Calculated properties

| formula | case | theory | remark | result |
|---|---|---|---|---|
| amorphous Ta2O5 with 4.7 OH per nm² | reaction O-H* + RuCpEt(CO)2 → O-RuEt(CO)2* + CpH (RuCpEt(CO)2 = dicarbonyl(cyclopentadienyl)(ethyl)ruthenium), 1.27 nm² cell | optB88-vdW//r2SCAN+rVV10 | not checked against measurements; one patch of a glass that a learned potential made; the slab has a lower form | final-state energy with products adsorbed, relative to reactants at infinite separation -0.44 eV; overall reaction energy, separated reactants to separated products 0.59 eV; E_des of the gaseous product 1.03 eV |
| Si(100) 2×1 with both atoms of every dimer bearing one F | etch step F2(g) → F (on a further Si) + F (on its neighbour Ge and a further Si), with the surface's Ge-Si parted (the first reaction of F2 near the Si-Ge dimer bond of (*Ge)2(*GeF)SiF; Ge in place of three of the site's Si neighbours), simulation cell with a 1.18 nm² cross-section parallel to the surface | r2SCAN+rVV10 | not checked against measurements | adsorption energy E_ads prior to reaction, with negative values for exothermic adsorption -0.19 eV; reaction energy from the separated reactants to the product -5.86 eV |
| SiO2(101) (α-cristobalite, 4.9 single silanols/nm²) | band of the C-C stretch of CH3 bonded to C (mixed with the rock of CH3 bonded to C; bend of CH bonded to two C and Ru; one mode per cell) at the reacting site after the step O-H* + Ru(EtCp)(dmpd) → O-Ru(EtCp)* + Hdmpd (dmpd = 2,4-dimethylpentadienyl), cell covering 1.6 square nanometres | rev-vdW-DF2 | such values missed their lab check in r2SCAN+rVV10; the product may have lower forms | harmonic wavenumber 961 1/cm |
| the gas-phase dissociative ionization e⁻ + BH2(NH2) → BH2⁺ + NH2 + 2 e⁻ | - | CCSD(T)//ωB97X-D3(BJ) | not checked against measurements | thermodynamic threshold energy at 0 K 14.22 eV |
| dissociative electron attachment to gas-phase GeCl2I yielding GeClI⁻ + Cl | - | B2GP-PLYP-D3(BJ)//ωB97X-D3(BJ) | not checked against measurements | thermodynamic threshold energy at 0 K 0.43 eV |
| amorphous WO3 with 4.1 OH/nm² (model of the native oxide on W) | reaction O-H* + Ru(EtCp)2 → O-Ru(EtCp)* + EtCpH (Ru(EtCp)2 = bis(ethylcyclopentadienyl)ruthenium) at a full inhibitor layer of butylphosphonic acid (bound by BuPO3H2 + OH* → PC4H10O3* + H2O; 1.4 per nm²), less one molecule per cell,, 1.46 nm² supercell, gas pressure 10 Pa | transition-state theory on optB88-vdW//r2SCAN+rVV10 | not checked against measurements; one patch of a glass that a learned potential made; the separated products may be too high; with estimated vibrations | Ea for desorption of the gaseous product (Arrhenius, 250 °C) 0.91 eV; log10 of the first-order rate constant for desorption of the gaseous product in s⁻¹ at 250 °C 10.8 |
| the gas-phase dissociation SiMe2(SiH3)⁺ → SiMe2 + SiH3⁺ | - | ωB97M-V//ωB97X-D3(BJ) | not checked against measurements | dissociation energy at 0 K 3.75 eV |
| gaseous AlMe2Ph | name: dimethyl(phenyl)aluminium | binary-encounter-Bethe (BEB) theory on Hartree-Fock orbitals with an ωB97M-V threshold | not checked against measurements | ionization rate constant Kiz for Maxwellian electrons at Te = 2 eV 7.1e-16 m³/s; ionization rate constant Kiz for Maxwellian electrons at Te = 3 eV 5.1e-15 m³/s; ionization rate constant Kiz for Maxwellian electrons at Te = 5 eV 3.1e-14 m³/s; ionization rate constant Kiz for Maxwellian electrons at Te = 10 eV 1.5e-13 m³/s |